DFT results

Within PBEsol on HSE06 geometries, a pair made of a nitrogen interstitial defect and carbon at a substitutional site (N$_{i}$–C$_{Si}$) in diamond cubic Si in No. 227 (charge 0, spin 1/2, about C1 symmetry, nucleus: Si with 4 Si at 2.36 to 2.45 Å, 3.37 Å from the atom with the most spin) (remark: the isotropic part lacks core polarization) is found to have a Fermi-contact hyperfine coupling a for silicon-29 of -61.6 MHz and an A$_{dip}$(²⁹Si) (A∥ = A$_{iso}$ + 2A_dip) of 1.40 MHz.
A pair made of a carbon monovacancy and substitutional aluminum on the silicon site (V$_{C}$–Al$_{Si}$) in 4H-SiC in No. 186 (4H polytype, charge -2, spin 1/2, on the hexagonal site of Si and the quasi-cubic site of C, about Cs symmetry, nucleus: Si with 4 C at 1.87 to 1.90 Å, 3.13 Å from the atom with the most spin, mean of 2 alike) was studied in DD-PBE0 on HSE06 geometries (remark: rough, as it's sensitive to the k-mesh; the isotropic part lacks core polarization), where its Fermi-contact hyperfine coupling a for silicon-29 equals -10.1 MHz and its A$_{dip}$(²⁹Si) (A∥ = A$_{iso}$ + 2A_dip) equals -2.32 MHz.